Task: estimate the PBEsol result for a neutral $\mathrm{V_{Sn}}$ center in Sn$_{2}$PbBaO$_{6}$ (#38) (30 atoms per supercell).
Answer: average outward breathing displacement of the defect's nearest neighbours 0.156 angstrom and max. displacement of host atoms 0.846 angstrom